At the PBEsol level, HfSiC2 (P3m1) shows a ρ of 7.335 g cm⁻³, an avg. NN distance r_NN of 1.972 Å, a lattice parameter a of 3.300 Å, a c of 22.14 Å and an average Hf-site bond length (4 nearest neighbors) of 2.123 Å.
At the rVV10 level, PdTe2 (Pa-3) shows a ρ of 7.751 g cm⁻³, an avg. NN distance r_NN of 2.798 Å, a lattice parameter a of 6.767 Å and an average Te-site bond length (3 nearest neighbors) of 2.798 Å. Measurements on PdTe2 (Cd(OH)2 (C6) type, P-3m1) find a density of 8.33 g/cm³ (single crystal, pycnometry).
According to PBEsol, CrNbCN (R3m) has a ρ of 7.302 g cm⁻³, an avg. NN distance r_NN of 2.082 Å, a lattice parameter a of 3.058 Å, a c of 14.40 Å and an average Cr-site bond length (6 nearest neighbors) of 2.098 Å.
At the rev-vdW-DF2 level, CdZnS2 (P-6m2) shows a ρ of 3.853 g cm⁻³, an avg. NN distance r_NN of 2.379 Å, a lattice parameter a of 4.033 Å, a c of 14.80 Å and an average Cd-site bond length (3 nearest neighbors) of 2.422 Å.
According to PBEsol, LaPt2GeAs (Pmm2) has a ρ of 11.72 g cm⁻³, an avg. NN distance r_NN of 2.657 Å, a lattice parameter a of 4.378 Å, a unit-cell edge length b of 4.391 Å, a c of 9.973 Å and an avg. 1NN shell distance (As site) of 2.524 Å.
At the PBEsol level, Co2Pd2Fe (R3m) shows a ρ of 10.30 g cm⁻³, an avg. NN distance r_NN of 2.507 Å, a lattice parameter a of 2.619 Å, a c of 31.47 Å and an average Fe-site bond length (12 nearest neighbors) of 2.585 Å.
According to PBE, BaCaTi2O6 (P4/mmm) has a ρ of 4.935 g cm⁻³, an avg. NN distance r_NN of 2.122 Å, a lattice parameter a of 3.963 Å, a c of 7.909 Å and an average Ca-site bond length (12 nearest neighbors) of 2.748 Å.
According to PBE, Pt (Fm-3m) has a ρ of 20.73 g cm⁻³, an avg. NN distance r_NN of 2.806 Å, a lattice parameter a of 3.969 Å and an average Pt-site bond length (12 nearest neighbors) of 2.806 Å. Measurements on it find a density of 21.5 g/cm³ (fc cubic, 293 K) and a = 3.924 Å (fcc).